At the rev-vdW-DF2 level, the reaction HfCpCl* → Hf(Cp)* + Cl* on Hf/N-terminated HfN(100) shows a stretched Hf-Cl bond length in the TS geometry (bond breaking) of 3.49 angstrom, an imaginary frequency of the transition state (magnitude, rigid slab) of 73 cm-1, a total net Bader charge of the adsorbed species in the TS geometry of -0.33 e and a change in forward activation energy on including zero-point energy of 0.01 eV.